[r²SCAN] 4H-carborundum (space group P6_3mc), carbon–chlorine complex (C_Si–Cl_C), on the hexagonal site of C and the quasi-cubic site of Si, magnetic moment 1 μB at charge +2 and 0 μB at charge +1, metastable configuration at charge +2 (remark: such values missed their lab check): ΔE_rel at q = +2, initial geometry q = +1 = 0.64 eV, Huang–Rhys factor S for relaxation in charge state +2 from the geometry of charge state +1 = 9.9, 1D effective phonon energy ħΩ, charge +2, +2/+1 CCD = 60 meV, ΔE_rel at q = +1, initial geometry q = +2 = 0.37 eV, Huang–Rhys factor S for relaxation in charge state +1 from the geometry of charge state +2 = 6.4, 1D effective phonon energy ħΩ, charge +1, +2/+1 CCD = 51 meV
[HISS] monoclinic HfO2 (space group P21/c), W on Hf's site next to a vacancy of O, on the O site with 3 Hf neighbours at a mean 2.08 Å, net spin 2 μB at charge 0 and 3 μB at charge -1, in a metastable form at charge 0 (remark: such values missed their lab check): ΔE_rel at q = 0, initial geometry q = -1 = 1.09 eV, Huang–Rhys factor S for relaxation in charge state 0 from the geometry of charge state -1 = 25, 1D effective phonon energy ħΩ, charge 0, 0/-1 CCD = 38 meV, ΔE_rel at q = -1, initial geometry q = 0 = 1.09 eV, Huang–Rhys factor S for relaxation in charge state -1 from the geometry of charge state 0 = 25, 1D effective phonon energy ħΩ, charge -1, 0/-1 CCD = 37 meV